[DFT (PBEsol)] NbGeSiO6 (P2, monoclinic): lowest ω_opt(Γ) (< 0 if imaginary) = -64.28 cm⁻¹
[GFN1-xTB (tight binding)] wurtzite InN (P63mc), -1.2% biaxial strain in the (11-20) plane: lowest ω_opt(Γ) (< 0 if imaginary) = 66.77 cm⁻¹
[PET-OMAD-S (machine-learned potential)] CdHgSSe (P3m1, trigonal), -3% (0001) biaxial strain: lowest ω_opt(Γ) (< 0 if imaginary) = 23.83 cm⁻¹
[SevenNet-0 (machine-learned potential)] Sn2ZrTiO6 (I4mm, tetragonal): lowest ω_opt(Γ) (< 0 if imaginary) = -56.12 cm⁻¹